formula, space group, case, theory, remark, result
Ba₃GeS₄, P4/mmm, lattice parameters set to Ba₃SnS₄ values, r²SCAN, -, average distance from each atom to its closest neighbor 2.991 Å; avg. NN distance at the Ge site (6 neighbors) 3.065 Å
Pb₈S₃Se₄Te, P4/mmm, -, SCAN, doubtful: the gap is so narrow that the bands may be inverted, hole effective mass mh* harmonically averaged over directions 0.168 m_e
Tl4SiC4, P63mc, -, GGA-PBEsol, -, formation energy per atom 1.39 eV per atom
CdZrN2, I41/amd, +1.5% uniaxial strain along [001], PET-OMAD-S (machine-learned potential), -, elastic strain energy 1.023 meV per atom; uniaxial tensile stress (negative in compression) 1.783 GPa
TiRuO₃, R3c, -, GW (G0W0 from r2SCAN), -, calculated minimum direct energy gap 0.987 eV
Fe₂Ni, Immm, biaxially strained by +2% in the (010) plane, GGA-PBEsol, -, lattice constant a 2.555 Å; lattice parameter b 3.282 Å; c-axis lattice parameter 7.962 Å; ρ 8.474 g/cm3; average distance from each atom to its closest neighbor 2.463 Å; distance from nickel to the closest atom in its first coordination shell 2.463 Å
ZrSnSe₂S₂, P4̄, "ε_biax = +2.4% in the (110) plane, all other strains zero", GLLB-SC, -, CBM effective mass 0.63 m_e
ScPd₆Te, P4/mmm, -, HSE, -, average volume per atom 16.1 Å^3/atom